We ran r2SCAN+rVV10 on RuCp2 adsorbed on Ge(111), with one H on each top Ge atom (coverage 0.80 per nm², intact) and found that its energy cost of deforming the surface to its adsorbed geometry is 0.00 eV, its adsorbate preparation energy is 0.00 eV, its adsorbate-surface interaction energy relative to the deformed fragments is -0.42 eV and its nonlocal vdW term of the adsorption energy is -0.35 eV.

When InMe3 adsorbed on fluorinated anatase TiO2(001), with 4.7 terminal F per nm² (coverage 0.78 per nm², intact) is calculated with r2SCAN+rVV10 (remark: the real surface's reconstruction is left out; a bond of the surface opens), the energy cost of deforming the surface to its adsorbed geometry is 1.57 eV, the adsorbate preparation energy is 1.75 eV, the adsorbate-surface interaction energy relative to the deformed fragments is -4.51 eV and the nonlocal vdW term of the adsorption energy is -0.39 eV.

We ran r2SCAN+rVV10 on Mo(CO)6/AlN(10-10), clean surface (associative (non-dissociative) adsorption at 1.08 nm⁻²) (remark: a bond of the surface opens) and found that its energy cost of deforming the surface to its adsorbed geometry is 4.43 eV, its adsorbate preparation energy is 6.18 eV, its adsorbate-surface interaction energy relative to the deformed fragments is -14.55 eV and its nonlocal vdW term of the adsorption energy is -0.70 eV.

When W(NtBu)2(NMe2)2 adsorbed on bare Si0.5Ge0.5(100), with buckled dimers (p(2×2)) (coverage 0.41 per nm², intact) is calculated with r2SCAN+rVV10 (remark: partly dissociated, with a bond stretched by over 18%; one random arrangement of the alloy), the energy cost of deforming the surface to its adsorbed geometry is 1.31 eV, the adsorbate preparation energy is 3.58 eV, the adsorbate-surface interaction energy relative to the deformed fragments is -8.16 eV and the nonlocal vdW term of the adsorption energy is -1.06 eV.

We ran r2SCAN+rVV10 on Ta(NMe2)5 adsorbed on bare GaAs(110) (coverage 0.74 per nm², intact) and found that its energy cost of deforming the surface to its adsorbed geometry is 0.52 eV, its adsorbate preparation energy is 1.81 eV, its adsorbate-surface interaction energy relative to the deformed fragments is -3.67 eV and its nonlocal vdW term of the adsorption energy is -0.95 eV.

We ran r2SCAN+rVV10 on Cl2 on m-HfO2(-111) bearing 2.3 singly coordinated OH, 2.3 bridging OH and 2.3 molecular H2O per nm² (associative (non-dissociative) adsorption at 0.76 nm⁻²) and found that its energy cost of deforming the surface to its adsorbed geometry is 0.16 eV, its adsorbate preparation energy is 0.10 eV, its adsorbate-surface interaction energy relative to the deformed fragments is -1.05 eV, its nonlocal vdW term of the adsorption energy is -0.26 eV, its change in zero-point energy upon adsorption is 0.03 eV and its top harmonic vibrational wavenumber of the adsorbate is 389 cm⁻¹.

We ran r2SCAN+rVV10 on HNMe2 adsorbed on hydroxylated tetragonal SrTiO3(001), SrO-ended, with 3.3 OH that bridge two Sr and 3.3 lattice OH per nm² (associative (non-dissociative) adsorption at 0.83 nm⁻²) (remark: the real surface's reconstruction is left out; the surface is metastable, as it has a lower form) and found that its energy cost of deforming the surface to its adsorbed geometry is 0.13 eV, its adsorbate preparation energy is 0.01 eV, its adsorbate-surface interaction energy relative to the deformed fragments is -1.04 eV and its nonlocal vdW term of the adsorption energy is -0.28 eV.

When O2 on bare (11-20)-oriented 4H-SiC (associative (non-dissociative) adsorption at 0.93 nm⁻²) is calculated with r2SCAN+rVV10, the energy cost of deforming the surface to its adsorbed geometry is 0.98 eV, the adsorbate preparation energy is 1.93 eV, the adsorbate-surface interaction energy relative to the deformed fragments is -5.58 eV, the nonlocal vdW term of the adsorption energy is -0.16 eV, the change in zero-point energy upon adsorption is 0.07 eV and the top harmonic vibrational wavenumber of the adsorbate is 943 cm⁻¹.

When Si(OEt)4 adsorbed on hydroxylated β-Ga2O3(010), with 5.8 terminal OH and 5.8 bridging OH per nm² (coverage 0.73 per nm², intact) is calculated with r2SCAN+rVV10, the energy cost of deforming the surface to its adsorbed geometry is 0.23 eV, the adsorbate preparation energy is 0.37 eV, the adsorbate-surface interaction energy relative to the deformed fragments is -1.78 eV and the nonlocal vdW term of the adsorption energy is -0.77 eV.

We ran r2SCAN+rVV10 on CF2 on GaN(0001) where there are three F to every four outermost Ga atoms (associative (non-dissociative) adsorption at 0.95 nm⁻²) (remark: the slab has an unscreened polarization field; a bond of the surface opens) and found that its energy cost of deforming the surface to its adsorbed geometry is 1.89 eV, its adsorbate preparation energy is 0.84 eV, its adsorbate-surface interaction energy relative to the deformed fragments is -5.01 eV, its nonlocal vdW term of the adsorption energy is -0.32 eV, its change in zero-point energy upon adsorption is 0.10 eV and its top harmonic vibrational wavenumber of the adsorbate is 1202 cm⁻¹.

We ran r2SCAN+rVV10 on SiMe3(NMe2) adsorbed on α-cristobalite SiO2(101) with 4.9 OCH3 per nm² (associative (non-dissociative) adsorption at 0.61 nm⁻²) (remark: at best metastable, as a reacted form is lower in r2SCAN+rVV10) and found that its energy cost of deforming the surface to its adsorbed geometry is 0.12 eV, its adsorbate preparation energy is 0.02 eV, its adsorbate-surface interaction energy relative to the deformed fragments is -0.63 eV and its nonlocal vdW term of the adsorption energy is -0.44 eV.

We ran r2SCAN+rVV10 on WCl6 on Si(100)-(2×1) where every dimer carries one OH on one atom and one H on the other, the OH always on the same side of the row (associative (non-dissociative) adsorption at 0.85 nm⁻²) (remark: the gap nearly closes, so it's sensitive to the cell and method; the surface is metastable, as it has a lower form; at best metastable, as a reacted form is lower in r2SCAN+rVV10) and found that its energy cost of deforming the surface to its adsorbed geometry is 0.25 eV, its adsorbate preparation energy is 0.14 eV, its adsorbate-surface interaction energy relative to the deformed fragments is -1.17 eV and its nonlocal vdW term of the adsorption energy is -0.46 eV.

We ran r2SCAN+rVV10 on AsH3 on free-standing monolayer MoS2 with 1/16 of the top-layer S atoms removed (associative (non-dissociative) adsorption at 0.72 nm⁻²) and found that its energy cost of deforming the surface to its adsorbed geometry is 0.00 eV, its adsorbate preparation energy is 0.00 eV, its adsorbate-surface interaction energy relative to the deformed fragments is -0.24 eV, its nonlocal vdW term of the adsorption energy is -0.17 eV, its change in zero-point energy upon adsorption is 0.01 eV and its top harmonic vibrational wavenumber of the adsorbate is 2196 cm⁻¹.

We ran r2SCAN+rVV10 on WF6 adsorbed on bare diamond(100), with symmetric dimers (2×1) (coverage 0.99 per nm², intact) (remark: a lower magnetic state wasn't used; at best metastable, as a reacted form is lower in r2SCAN+rVV10) and found that its energy cost of deforming the surface to its adsorbed geometry is 0.00 eV, its adsorbate preparation energy is 0.00 eV, its adsorbate-surface interaction energy relative to the deformed fragments is -0.41 eV and its nonlocal vdW term of the adsorption energy is -0.30 eV.

When WF6/GaP(110), clean surface (associative (non-dissociative) adsorption at 0.80 nm⁻²) is calculated with r2SCAN+rVV10, the energy cost of deforming the surface to its adsorbed geometry is 0.29 eV, the adsorbate preparation energy is 1.55 eV, the adsorbate-surface interaction energy relative to the deformed fragments is -2.60 eV and the nonlocal vdW term of the adsorption energy is -0.37 eV.

We ran r2SCAN+rVV10 on InMe3 adsorbed on hydroxylated monoclinic ZrO2(-111), with 2.3 terminal OH, 2.3 bridging OH and 2.3 H2O per nm² (associative (non-dissociative) adsorption at 0.75 nm⁻²) (remark: a bond of the surface opens) and found that its energy cost of deforming the surface to its adsorbed geometry is 0.46 eV, its adsorbate preparation energy is 0.21 eV, its adsorbate-surface interaction energy relative to the deformed fragments is -1.80 eV and its nonlocal vdW term of the adsorption energy is -0.50 eV.